Computed values

crystal; space group; theory; formation energy [eV/atom]; lab value
As3Ba3In; Pnma, no. 62; r2SCAN+rVV10; -1.23; -
BaCa2CdCl8; P2/m, no. 10; r2SCAN+rVV10; -2.45; -
WAlGe; P3212; r²SCAN; -0.08; -
Pd2Y5; C2/c, no. 15; r²SCAN; -0.53; -
TlMgInBr6; P312; r2SCAN+rVV10; -1.21; -
CsF9O2W2; P2/c, no. 13; r²SCAN; -2.92; -
CrK3Se6Y2; C2/m, no. 12; r2SCAN+rVV10; -1.71; -
CsRbAg2HfSe4; P2; r2SCAN+rVV10; -1.13; -
AgF6Mg2Tl; Fm-3m, no. 225; r²SCAN; -2.91; -
LiBr·H2O; Pmma, no. 51; r2SCAN+rVV10; -1.37; LiBr(H2O) (phase not stated): formation enthalpy = -662.3 kJ/mol (298.15 K)
Cr(Se2O5)(HSeO3); P21/c; r2SCAN+U; -1.20; -
RbCmP4O12; C2/c, no. 15; r²SCAN; -2.62; -
Fr2ZnS2; Ibam; r2SCAN+rVV10; -1.23; -
MoNi6Ti; Pmm2, no. 25; r²SCAN; -0.24; -
Sc8As3SeS4; R-3m; r²SCAN; -1.90; -
Mo6Ta5Ti; Immm, no. 71; r²SCAN; -0.16; -
O9Rb2Si3U; P63/m, no. 176; r2SCAN+U; -3.10; -
Au2La6Rh; P21/c, no. 14; r²SCAN; -0.59; -
CH2O2·HF; Pnma; r2SCAN+rVV10; -1.16; -
AuInTe2; P3m1, no. 156; r2SCAN+rVV10; -0.21; -
Al3C3Cr4Sc2; C2/c, no. 15; r²SCAN; -0.41; -
BaMoF6; R-3; r2SCAN+U; -3.30; -
H8K5Rb3; R-3m, no. 166; r²SCAN; -0.27; -
Ca4Co7FeO24Sr4; Cm, no. 8; r2SCAN+U; -1.91; -